| Crystal | Symmetry | Functional | Result |
|---|---|---|---|
| MoCr2Si | Ama2 | DFT-r2SCAN | plasma frequency ωp 3.43 eV; Fermi-surface rms average of vF 3.31 ×10⁵ m/s; ρλ 14.3 ×10⁻¹⁶ Ω m²; lowest free-carrier plasma energy 2.73 eV; max. plasma freq. 4.51 eV; resistivity scaling figure of merit ρλ for the best axis 8.49 ×10⁻¹⁶ Ω m² |
| In3TiSc2 | Cmmm, No. 65 | DFT-r2SCAN | plasma frequency ωp 3.46 eV; Fermi-surface rms average of vF 4.76 ×10⁵ m/s; ρλ 21.4 ×10⁻¹⁶ Ω m²; lowest free-carrier plasma energy 2.75 eV; max. plasma freq. 3.93 eV; resistivity scaling figure of merit ρλ for the best axis 16.8 ×10⁻¹⁶ Ω m² |
| Cu9Mg2La | P63/mmc, No. 194 | DFT-r2SCAN | plasma frequency ωp 3.77 eV; Fermi-surface rms average of vF 4.48 ×10⁵ m/s; ρλ 16.9 ×10⁻¹⁶ Ω m²; lowest free-carrier plasma energy 3.20 eV; max. plasma freq. 4.71 eV; resistivity scaling figure of merit ρλ for the best axis 11.2 ×10⁻¹⁶ Ω m² |
| Fe2LaBaO6 | P4/mmm, No. 123 | r2SCAN+U | plasma frequency ωp 2.42 eV; Fermi-surface rms average of vF 5.23 ×10⁵ m/s; ρλ 44.3 ×10⁻¹⁶ Ω m²; lowest free-carrier plasma energy 0.42 eV; max. plasma freq. 2.95 eV; resistivity scaling figure of merit ρλ for the best axis 29.9 ×10⁻¹⁶ Ω m² |
| InTi6Ge | Amm2, No. 38 | DFT-r2SCAN | plasma frequency ωp 1.77 eV; Fermi-surface rms average of vF 1.53 ×10⁵ m/s; ρλ 27.2 ×10⁻¹⁶ Ω m²; lowest free-carrier plasma energy 1.27 eV; max. plasma freq. 2.11 eV; resistivity scaling figure of merit ρλ for the best axis 20.0 ×10⁻¹⁶ Ω m² |
| Ti2RhIr5 | Amm2 | DFT-r2SCAN | plasma frequency ωp 4.57 eV; Fermi-surface rms average of vF 4.11 ×10⁵ m/s; ρλ 10.8 ×10⁻¹⁶ Ω m²; lowest free-carrier plasma energy 4.48 eV; max. plasma freq. 4.66 eV; resistivity scaling figure of merit ρλ for the best axis 10.4 ×10⁻¹⁶ Ω m² |
| Pt3PdV2 | Cmmm, No. 65 | DFT-r2SCAN | plasma frequency ωp 2.88 eV; Fermi-surface rms average of vF 2.26 ×10⁵ m/s; ρλ 14.9 ×10⁻¹⁶ Ω m²; lowest free-carrier plasma energy 2.56 eV; max. plasma freq. 3.26 eV; resistivity scaling figure of merit ρλ for the best axis 12.0 ×10⁻¹⁶ Ω m² |
| Be5Ir | F-43m, No. 216 | DFT-r2SCAN | plasma frequency ωp 6.03 eV; Fermi-surface rms average of vF 6.29 ×10⁵ m/s; ρλ 9.18 ×10⁻¹⁶ Ω m² |
| PtPd2Zr | Cmcm, No. 63 | DFT-r2SCAN | plasma frequency ωp 3.33 eV; Fermi-surface rms average of vF 4.95 ×10⁵ m/s; ρλ 25.5 ×10⁻¹⁶ Ω m²; lowest free-carrier plasma energy 2.80 eV; max. plasma freq. 3.91 eV; resistivity scaling figure of merit ρλ for the best axis 16.3 ×10⁻¹⁶ Ω m² |
| PdCaSb | P-6m2, No. 187 | DFT-r2SCAN | plasma frequency ωp 4.97 eV; Fermi-surface rms average of vF 8.10 ×10⁵ m/s; ρλ 16.6 ×10⁻¹⁶ Ω m²; lowest free-carrier plasma energy 4.49 eV; max. plasma freq. 5.81 eV; resistivity scaling figure of merit ρλ for the best axis 12.1 ×10⁻¹⁶ Ω m² |
| Hf3TiZn4 | P4/mmm | DFT-r2SCAN | plasma frequency ωp 2.10 eV; Fermi-surface rms average of vF 3.51 ×10⁵ m/s; ρλ 41.7 ×10⁻¹⁶ Ω m²; lowest free-carrier plasma energy 1.92 eV; max. plasma freq. 2.19 eV; resistivity scaling figure of merit ρλ for the best axis 39.7 ×10⁻¹⁶ Ω m² |
| AlFeMn | Pnma, No. 62 | DFT-r2SCAN | plasma frequency ωp 2.02 eV; Fermi-surface rms average of vF 2.47 ×10⁵ m/s; ρλ 32.4 ×10⁻¹⁶ Ω m²; lowest free-carrier plasma energy 0.95 eV; max. plasma freq. 2.80 eV; resistivity scaling figure of merit ρλ for the best axis 17.1 ×10⁻¹⁶ Ω m² |
| Pd2TiZr | P21/m, No. 11 | DFT-r2SCAN | plasma frequency ωp 3.13 eV; Fermi-surface rms average of vF 2.85 ×10⁵ m/s; ρλ 15.3 ×10⁻¹⁶ Ω m²; lowest free-carrier plasma energy 2.58 eV; max. plasma freq. 3.91 eV; resistivity scaling figure of merit ρλ for the best axis 10.1 ×10⁻¹⁶ Ω m² |
| Rh2Ni9Co | P4/mmm, No. 123 | DFT-r2SCAN | plasma frequency ωp 5.59 eV; Fermi-surface rms average of vF 3.70 ×10⁵ m/s; ρλ 7.50 ×10⁻¹⁶ Ω m²; lowest free-carrier plasma energy 5.43 eV; max. plasma freq. 5.66 eV; resistivity scaling figure of merit ρλ for the best axis 7.12 ×10⁻¹⁶ Ω m² |
| Ga4Pd2Sc3 | C2/m, No. 12 | DFT-r2SCAN | plasma frequency ωp 3.13 eV; Fermi-surface rms average of vF 4.52 ×10⁵ m/s; ρλ 24.1 ×10⁻¹⁶ Ω m²; lowest free-carrier plasma energy 2.63 eV; max. plasma freq. 3.48 eV; resistivity scaling figure of merit ρλ for the best axis 19.6 ×10⁻¹⁶ Ω m² |
| BaZnSn4 | Cmcm | DFT-r2SCAN | plasma frequency ωp 3.59 eV; Fermi-surface rms average of vF 6.13 ×10⁵ m/s; ρλ 25.5 ×10⁻¹⁶ Ω m²; lowest free-carrier plasma energy 2.02 eV; max. plasma freq. 4.43 eV; resistivity scaling figure of merit ρλ for the best axis 16.1 ×10⁻¹⁶ Ω m² |
| TiNiPdIn | F-43m | DFT-r2SCAN | plasma frequency ωp 3.93 eV; Fermi-surface rms average of vF 3.23 ×10⁵ m/s; ρλ 10.9 ×10⁻¹⁶ Ω m² |
| SrPdZn2 | R3m | DFT-r2SCAN | plasma frequency ωp 5.64 eV; Fermi-surface rms average of vF 7.66 ×10⁵ m/s; ρλ 13.0 ×10⁻¹⁶ Ω m²; lowest free-carrier plasma energy 3.27 eV; max. plasma freq. 6.51 eV; resistivity scaling figure of merit ρλ for the best axis 10.3 ×10⁻¹⁶ Ω m² |
| Ni3V2Si | R-3m, No. 166 | DFT-r2SCAN | plasma frequency ωp 2.68 eV; Fermi-surface rms average of vF 1.81 ×10⁵ m/s; ρλ 13.7 ×10⁻¹⁶ Ω m²; lowest free-carrier plasma energy 1.53 eV; max. plasma freq. 3.09 eV; resistivity scaling figure of merit ρλ for the best axis 10.6 ×10⁻¹⁶ Ω m² |
| SnPd2Ti2 | Cmcm, No. 63 | DFT-r2SCAN | plasma frequency ωp 3.73 eV; Fermi-surface rms average of vF 4.20 ×10⁵ m/s; ρλ 16.0 ×10⁻¹⁶ Ω m²; lowest free-carrier plasma energy 2.57 eV; max. plasma freq. 4.86 eV; resistivity scaling figure of merit ρλ for the best axis 9.95 ×10⁻¹⁶ Ω m² |
| sillenite-type GaBi12O20 | - | DFT-r2SCAN | plasma frequency ωp 1.05 eV; Fermi-surface rms average of vF 1.29 ×10⁵ m/s; ρλ 60.3 ×10⁻¹⁶ Ω m² |
| Y2SnSi | P21/m | DFT-r2SCAN | plasma frequency ωp 3.47 eV; Fermi-surface rms average of vF 4.95 ×10⁵ m/s; ρλ 20.9 ×10⁻¹⁶ Ω m²; lowest free-carrier plasma energy 1.62 eV; max. plasma freq. 5.20 eV; resistivity scaling figure of merit ρλ for the best axis 9.22 ×10⁻¹⁶ Ω m² |
| MgTiCo4 | F-43m | DFT-r2SCAN | plasma frequency ωp 4.18 eV; Fermi-surface rms average of vF 2.72 ×10⁵ m/s; ρλ 8.62 ×10⁻¹⁶ Ω m²; current spin polarization 22 % |
| TiMoCr4 | F-43m | DFT-r2SCAN | plasma frequency ωp 3.94 eV; Fermi-surface rms average of vF 2.78 ×10⁵ m/s; ρλ 9.61 ×10⁻¹⁶ Ω m² |